First-principles data

Compound, Symmetry, System, Theory, "avg. 1NN radial relaxation around the defect (+ outward, − inward) [angstrom]", Maximum displacement of a host atom from its unrelaxed position [angstrom]
alpha-Ge3N4, -, "neutral missing germanium atom (VGe) (site 1 of 2), simulation box of 28 atoms", r2SCAN meta-GGA, 0.102, 0.529
ReNCl4, I4, "neutral Cl vacancy, 24-atom cell", rev-vdW-DF2, 0.323, 0.339